{"formula": "OsSi", "sg": "Pm-3m", "case": "+1.5% shear strain between [110] and [001]", "xc": "MACE-MPA-0 (machine-learned potential)", "energy relative to the unstrained cell [meV/atom]": 0.600, "shear stress [GPa]": 0.999}
{"formula": "rhombohedral HfSi₅C₆", "sg": "R3", "xc": "PET-OMAD-S (machine-learned potential)", "formation energy [eV/atom]": -0.16}
{"formula": "ZrPtSi", "sg": "Pnma", "case": "+5.4% shear strain between [001] and [010]", "xc": "PBE", "energy relative to the unstrained cell [meV/atom]": 16.63, "shear stress [GPa]": 5.951}
{"formula": "Pb3Si4C5Ge2", "sg": "Cm", "case": "on the lattice of Sn3Si4C5Ge2", "xc": "SCAN", "density of states within about 0.4 eV of the Fermi level [states/eV per atom]": 0.228}
{"formula": "monoclinic ZrMo₂N₃", "sg": "C2/m", "case": "in the unit cell of ZrNb₂N₃", "xc": "PBE", "mean distance to the nearest neighbour [Å]": 2.171, "mean distance from the Mo site to its 6 nearest neighbours [Å]": 2.238}
{"formula": "alpha-disodium carbonate", "xc": "HSE06@PBE", "calculated smallest direct gap [eV]": 4.953}
{"formula": "TiTaC", "sg": "R3m", "xc": "RPBE", "formation energy [eV/atom]": -0.63}
{"formula": "cubic Cr₄AlS₈", "sg": "F4̄3m", "case": "in the unit cell of Mo₄AlS₈", "xc": "HSEsol", "calculated band gap [eV]": 0.00}